Computed values

compound  system  method  remark  W_sep (weakest cleavage plane) [J m-2]
CsCl-type NiAl(110)/12.1 F atoms per nm²/CsCl-type NiAl(110) junction  listed from the bottom up, close-packed rows parallel  RPBE  the same calculation in r2SCAN missed its lab check; an idealized interface; the parted faces rebuild; a lower structure may exist  0.62